First-principles data

At the r2SCAN (VASP) level, As on B's site at the coherent twin boundary on (111) in BP (F-43m) (a rotation twin, charge 0, relative to its site in the bulk) (remark: not checked against measurements) shows an E_site (hexagonal stacking, 1.0 Å from the fault midplane toward the anion face) of 0.181 eV, an E_seg (cubic stacking, 1.6 Å from the fault midplane toward the cation face) of -0.038 eV, a site energy at 3.6 Å from the fault center toward the anion face (cubic stacking) of 0.136 eV, an E_seg (cubic stacking, 4.3 Å from the fault midplane toward the cation face) of 0.079 eV and an E_seg (cubic stacking, 6.9 Å from the fault midplane toward the cation face) of 0.013 eV.
At the binary-encounter-Bethe (BEB) theory on G0W0 levels//ωB97X-D3(BJ) level, gaseous BiF3 (name: bismuth trifluoride) (remark: this method missed its lab check) shows a peak value of the total electron ionisation cross-section Q_ion of 7.39 Å².